DFT results

formula  space group  case  theory  result
BrCs₂HfI₅  No. 107  neutral antisite iodine on the hafnium sublattice, 36-atom cell  DFT (r2SCAN)  net spin moment of the cell 1 μB; largest spin moment on one atom 0.314 μB
Sr2MgSb2  Cmc21  (010) surface, 8.8 Å film  HSEsol  computed band gap 1.33 eV
PdPt₃Se₅Te₃  No. 146  -  MACE-MPA-0 (machine-learned potential)  shear modulus (Hill average) 28.10 GPa; Young's modulus (Hill average) 75.40 GPa; highest zone-centre vibration of the computed cell 167.1 cm⁻¹; energy of mixing from PdPt3Se8 and PdPt3Te8 in the R-3 structure -8.759 meV/atom; Poisson's ratio (Hill average) 0.342; longitudinal speed of sound in a polycrystal 3.540 km/s
Mg₅S₉SbZn₃  No. 1  far pair  hybrid DFT (HSE06)  computed widest gap near the Fermi level 1.365 eV; computed gap between filled and empty levels 1.365 eV